lithium hafnate (Li2HfO3) (C2/c), (010) surface plane, d_slab = 4.5 Å / rSCAN / calculated minimum direct band gap 2.621 eV
YSc4InN6 (C2/m), Hf_Sc defect (site 2 of 2), 1 out of 12 / GGA-PBEsol / unit cell dimension a 5.582 Å / cell parameter along the b axis 9.753 Å / cell length c 5.585 Å / mean distance between the dopant and its 6 nearest neighbours 2.225 Å / lattice volume change on a per-atom basis -0.066 %